| compound | space group | case | theory | result |
|---|---|---|---|---|
| tin monosulfide | P2$_1$/m, #11 | - | r2SCAN+rVV10 | median energy of the optical transitions 2.882 eV |
| Ga$_2$Al$_3$InN$_6$ | P1, #1 | - | PBEsol | median energy of the optical transitions 7.264 eV; energy of mixing from GaAl2N3 and GaIn2N3 in the Cc structure 21.12 meV/atom |
| ullmannite-type IrBiSe | - | - | r²SCAN | median energy of the optical transitions 2.800 eV |
| LiCuAg$_2$Cl$_4$ | I$\bar{4}$2m, #121 | - | rSCAN | median energy of the optical transitions 8.561 eV |
| ScIn3Cr2O12 | Amm2 | - | r²SCAN | median energy of the optical transitions 5.537 eV; energy of mixing from In2CrO6 and Sc2CrO6 in the I-42m structure 7.798 meV/atom |
| La$_6$AgAuO$_{12}$ | C2/m, #12 | - | r²SCAN | median energy of the optical transitions 7.341 eV; energy of mixing from La3AgO6 and La3AuO6 in the P2/m structure -0.107 meV/atom |
| wurtzite zinc oxide | - | - | TASK | median energy of the optical transitions 10.82 eV |
| Rb2CuAuCl6 | I4/mmm | - | HSE06 | median energy of the optical transitions 2.599 eV |
| LaScVAsO$_8$ | I$\bar{4}$m2, #119 | - | M11-L | median energy of the optical transitions 8.025 eV |
| Lu$_2$NbVO$_8$ | I$\bar{4}$m2, #119 | - | PBEsol | median energy of the optical transitions 7.487 eV; energy of mixing from LuVO4 and LuNbO4 in the I41/amd structure 1.325 meV/atom; hole mass (harmonic mean over directions) 6.031 m_e |
| Zn$_4$Sb$_3$PI$_4$ | Cm, #8 | - | HSE06+D3(BJ) | median energy of the optical transitions 4.827 eV |
| SiSbS3 | R-3 | - | rev-vdW-DF2 | median energy of the optical transitions 3.629 eV |
| Ag4B4TeSSe6 | P1 | - | TASK | median energy of the optical transitions 5.829 eV |
| strontium stannate | Imma, #74 | Ba$_{Sr}$ center, 12.5% Ba-doped | r²SCAN | median energy of the optical transitions 9.444 eV |
| SnGeSe$_2$Te$_2$ | P1, #1 | - | PBEsol | median energy of the optical transitions 2.973 eV |
| Ca$_2$MoO$_5$ | I4mm, #107 | - | HSE06 | median energy of the optical transitions 9.052 eV |
| Ag$_4$CuAuV$_2$Te$_8$ | I$\bar{4}$m2, #119 | - | BEEF-vdW | median energy of the optical transitions 2.652 eV |
| lutetium tungstate | C2/c, #15 | - | PBEsol | median energy of the optical transitions 7.613 eV |
| Fe2Si8As3P5 | P1 | - | M06-HF | median energy of the optical transitions 8.838 eV |
| Sn | P43212 | - | BEEF-vdW | median energy of the optical transitions 1.445 eV |
| Ga2AlIn3N6 | P1 | - | HSE06 | median energy of the optical transitions 7.528 eV |
| Ba$_2$RaAl$_3$Si$_3$H$_3$ | R3, #146 | - | HSE06+BSE | median energy of the optical transitions 2.959 eV |
| RhPS | P2$_1$3, #198 | - | HSE06 | median energy of the optical transitions 4.790 eV |
| LaAgS$_2$O$_8$ | P$\bar{3}$m1, #164 | - | SCAN+rVV10 | median energy of the optical transitions 11.44 eV |
| iron digermanide | P4$_2$/mnm, #136 | - | EV93 | median energy of the optical transitions 3.349 eV |
| AgScO2 | C2/m | - | r2SCAN+rVV10 | median energy of the optical transitions 5.932 eV |
| magnesium tetraphosphide | P2$_1$/c, #14 | - | HSE06 | median energy of the optical transitions 5.625 eV |
| RbAlSe$_2$ | C2/c, #15 | - | WC | median energy of the optical transitions 6.141 eV |
| Sn$_4$Hg$_2$Se$_3$Te$_3$ | Pm, #6 | - | PBE0-1/3 | median energy of the optical transitions 3.561 eV |
| Ga$_2$AlAsSb$_2$ | P1, #1 | - | TASK | median energy of the optical transitions 4.438 eV |
| Zn$_2$SnGeN$_4$ | Pmn2$_1$, #31 | - | PBE0 | median energy of the optical transitions 9.102 eV |
| CaP | P-62m | - | r²SCAN | median energy of the optical transitions 4.416 eV |